Simulation summary

compound & space group & system & theory & remark & distance from the Cl atom to its nearest neighbour, Y (charge +1) [Å] & distance from the Cl atom to its nearest neighbour, Y (charge -1) [Å] \\
\hline
cubic Y$_{2}$O$_{3}$ & Ia-3, no. 206 & interstitial Cl & DD-RSH-CAM & the guest may have taken a host atom's site & 2.53 & 2.53 \\